Simulation summary

Formula  Space group  Functional  Remark  Result
Ba2Pt4Ga3Si  P-4m2  r2SCAN  -  5p orbital population per Ba atom (occupied states) 5.9; centre of gravity of the occupied Ba 5p states with respect to the Fermi energy -13.16 eV; 5d orbital population per Pt atom (occupied states) 9.1; centre of gravity of the occupied Pt 5d states with respect to the Fermi energy -3.40 eV; 4s orbital population per Ga atom (occupied states) 1.4; centre of gravity of the occupied Ga 4s states with respect to the Fermi energy -6.47 eV
RbTl2PuCl6  P21/c  r2SCAN+U  -  4p orbital population per Rb atom (occupied states) 6.0; Rb 4p-band center vs. VBM (occupied states) -10.15 eV; 6s orbital population per Tl atom (occupied states) 1.9; Tl 6s-band center vs. VBM (occupied states) -3.95 eV; 6p orbital population per Tl atom (occupied states) 0.7; 6d orbital population per Pu atom (occupied states) 1.8
monoclinic Ag5Si2Te7  No. 5  r2SCAN+rVV10  -  cell volume per atom 29.8 Å³ per atom
monoclinic C13H15ClN2O  No. 4  r2SCAN+rVV10  -  elastic modulus c44 3.5 GPa; elastic modulus c55 7.3 GPa; elastic modulus c66 5.0 GPa; elastic modulus c15 6.5 GPa; elastic modulus c25 -2.5 GPa; elastic modulus c35 0.7 GPa
trigonal SrPdTeO6  No. 149  r2SCAN shifted to the HSE06 gap  -  absorption threshold for vertical transitions at α = 1 μm⁻¹ 3.58 eV; theoretical excess of the optical onset over the energy gap 0.15 eV; absorption threshold for vertical transitions at α = 10 μm⁻¹ 3.77 eV; optical absorption coefficient for vertical transitions at a wavelength of 589 nm 0.00 per μm; η_max of an ideal 0.5 μm thick solar cell (direct transitions only) 1.1 %
Sr2ScTiO6  C2/m  r2SCAN  -  density of states at the Fermi energy 0.37 per eV per atom
monoclinic Na2PuSnCl8  No. 10  r2SCAN+rVV10  -  energy separation to the next valence band of the same spin 0.14 eV
monoclinic Ba2YWO6  No. 12  r2SCAN+U  -  Curie-Weiss temperature θCW -94 K
orthorhombic CsTl2AgI4  No. 63  r2SCAN+rVV10  -  minimum Ag–I interatomic distance 2.84 Å; minimum Tl–I interatomic distance 3.39 Å; minimum Cs–I interatomic distance 3.82 Å
tetragonal La2Cu4AsP3  No. 115  r2SCAN  -  principal EFG component Vzz at the La site 0.93 ×10²¹ V/m²; (Vxx − Vyy)/Vzz at the La site 0.17; magnitude of the La quadrupole coupling constant 4.65 MHz; highest La NQR frequency 0.994 MHz; principal EFG component Vzz at the As site -14.4 ×10²¹ V/m²; (Vxx − Vyy)/Vzz at the As site 0.00
cubic W3Cr  No. 225  r2SCAN  metallic, and in good metals electrons carry most of the heat  B/G 1.97; vl 5.42 km/s; shear wave velocity 2.98 km/s; Debye velocity 3.32 km/s; Debye temperature (ΘD) 402 K; glass limit of κ_lat 1.0 W/m·K
monoclinic SrCaPd  No. 14  r2SCAN  -  Fermi-level DOS projected onto Sr 4d orbitals (per eV per Sr atom) 0.43; Fermi-level DOS projected onto Ca 3d orbitals (per eV per Ca atom) 0.39; Fermi-level DOS projected onto Pd 4d orbitals (per eV per Pd atom) 0.083
rhombohedral PaOBrCl  No. 160  r2SCAN+rVV10  -  cell volume per atom 22.6 Å³ per atom
LaMn2Al10  Cmcm  r2SCAN  -  minimum Mn–Al interatomic distance 2.59 Å; Al–Al nearest-neighbor distance 2.61 Å; minimum La–Al interatomic distance 3.19 Å
rhombohedral Cd2FePuO6  No. 148  r2SCAN+U  -  Fe-site μ_spin magnitude (incl. SOC) 4.00 μ_B; Pu-site μ_spin magnitude (incl. SOC) 2.75 μ_B; total spin magnetic moment with spin-orbit coupling 7.83 μB per formula unit
monoclinic Hf3ZrN  No. 8  r2SCAN  -  cell volume per atom 18.8 Å³ per atom